Simulation summary

Within a thermal average over PBEsol's bands (fitted to HSE06's), cristobalite-type BAsO4 (I-4) is found to have an electron conductivity effective mass (HSE06) of 0.652 mₑ.
β-InSe was studied in a thermal average over PBEsol's bands (fitted to HSE06's), where its electron conductivity effective mass (HSE06) equals 0.129 mₑ.
BeTe2Zn (P-4m2) was studied in a thermal average over PBEsol's bands (fitted to HSE06's, with spin-orbit coupling), where its electron conductivity effective mass (HSE06) equals 0.346 mₑ.
ilmenite-type GeO3Zn was studied in a thermal average over PBEsol's bands (fitted to HSE06's), where its electron conductivity effective mass (HSE06) equals 0.274 mₑ.
Mg3O4Zn (Pm-3m) was studied in a thermal average over PBEsol's bands (fitted to HSE06's), where its electron conductivity effective mass (HSE06) equals 0.311 mₑ.
1T-GeI2 (carriers: electrons) was studied in a thermal average over PBEsol's bands (fitted to HSE06's, with spin-orbit coupling), where its electron conductivity effective mass (HSE06) equals 0.319 mₑ.
Al3InN4 (Cm) was studied in a thermal average over PBEsol's bands (fitted to HSE06's), where its electron conductivity effective mass (HSE06) equals 0.272 mₑ.
Within a thermal average over PBEsol's bands (fitted to HSE06's), Al4CON2 (I-42m) is found to have an electron conductivity effective mass (HSE06) of 0.403 mₑ.